Calculated properties

O3Rb2Te (P321), biaxial ε∥ = +1.5%, (0001) plane | HSE06 | minimum optical phonon frequency ω_min at the Γ point (imaginary modes negative) 51.53 cm⁻¹
Ba4BiCl5 (Immm) | r2SCAN | minimum optical phonon frequency ω_min at the Γ point (imaginary modes negative) 39.03 cm⁻¹ | average high-frequency dielectric constant 3.870 | long-wavelength refractive index n∞ averaged over polarisation directions 1.967
HgSnF6 (R-3) | HSE06 | minimum optical phonon frequency ω_min at the Γ point (imaginary modes negative) 67.91 cm⁻¹
F6MgMo (R-3) | PBEsol | minimum optical phonon frequency ω_min at the Γ point (imaginary modes negative) 13.25 cm⁻¹
N3Rb (P4/mmm) | PBEsol | minimum optical phonon frequency ω_min at the Γ point (imaginary modes negative) 96.61 cm⁻¹ | average high-frequency dielectric constant 2.535 | long-wavelength refractive index n∞ averaged over polarisation directions 1.592 | Δn (ne − no) 0.411
AsRh2SiSr (I4mm) | PET-OMAD-S (machine-learned potential) | minimum optical phonon frequency ω_min at the Γ point (imaginary modes negative) 134.6 cm⁻¹
CaO6V2 (C2/m), [001] axis strained by +1%, remaining dimensions unchanged | PBEsol (remark: doubtful: a control may not isolate what it is meant to, or may not be quite as described) | minimum optical phonon frequency ω_min at the Γ point (imaginary modes negative) 91.49 cm⁻¹ | average high-frequency dielectric constant 3.850
Au5Mo (Cmmm) | MACE-MPA-0 (machine-learned potential) (remark: not the ground state) | minimum optical phonon frequency ω_min at the Γ point (imaginary modes negative) 62.61 cm⁻¹
trigonal BaSi2 (P-3m1), +1.5% biaxial strain in the (10-10) plane | SevenNet-0 (machine-learned potential) | minimum optical phonon frequency ω_min at the Γ point (imaginary modes negative) 89.22 cm⁻¹
AuCaCu (Imm2) | r2SCAN | minimum optical phonon frequency ω_min at the Γ point (imaginary modes negative) 60.94 cm⁻¹
MgIn2Se2Te2 (P1) | r2SCAN | minimum optical phonon frequency ω_min at the Γ point (imaginary modes negative) 56.99 cm⁻¹ | average high-frequency dielectric constant 6.651 | long-wavelength refractive index n∞ averaged over polarisation directions 2.579
CaO2 (Cmcm), -3% biaxial strain in the (001) plane | PBEsol | minimum optical phonon frequency ω_min at the Γ point (imaginary modes negative) -61.59 cm⁻¹